Simulation summary

We ran r2SCAN+rVV10 on Ag2RuBr6 (R-3, No. 148) and found that its heat of formation is -0.61 eV/atom.

We ran rVV10 on PdS2Cl6 (P-1, No. 2) and found that its lowest ω_opt(Γ) (< 0 if imaginary) is 56.52 cm^-1.

We ran DFT-LDA on AlPt (Pm-3m, No. 221) (on the lattice of ScPt) and found that its N(E) within ~0.2 eV of E_F is 0.377 states/eV per atom.

When SrVZnF6 (P312, No. 149) is calculated with DFT (PBEsol), the conduction-band effective mass is 0.56 m₀.